Simulation summary

| Compound | Symmetry | Functional | Remark | ΔHf [eV atom⁻¹] |
|---|---|---|---|---|
| La4H3F9 | Cm | PET-MAD-S 1.6 (machine-learned potential) | - | -3.54 |
| Cs5CuAs2 | R-3m | r2SCAN+D3(BJ)-ATM | doubtful: it includes the strain energy of another functional's geometry | -0.45 |
| AuCu4Zn4 | I4/mmm | r2SCAN+SOC | doubtful: it includes the strain energy of another functional's geometry | -0.10 |
| Nb4C5 | I4/m | LAK | doubtful: it includes the strain energy of another functional's geometry | -0.13 |
| LaYMg2Cd4 | P4/mmm | vdW-DF-cx | doubtful: it includes the strain energy of another functional's geometry | -0.34 |
| ScMnRh2 | Fm-3m | r²SCAN | - | -0.80 |
| V5Ir | Cmmm | LDA | doubtful: it includes the strain energy of another functional's geometry | -0.31 |
| SnGe2Se2Te | P3m1 | PET-MAD-S 1.6 (machine-learned potential) | - | -0.19 |
| V2CuPtPd12 | I4/mmm | GGA-PBEsol | - | -0.19 |
| Zr2NbCo4Ge4 | Imm2 | SevenNet-0 (machine-learned potential) | - | -0.57 |
| HfTi2Cu4Si4 | Imm2 | PET-OMAD-S (machine-learned potential) | - | -0.52 |
| BeZnCd8S4Te6 | Pm | r²SCAN | - | -0.61 |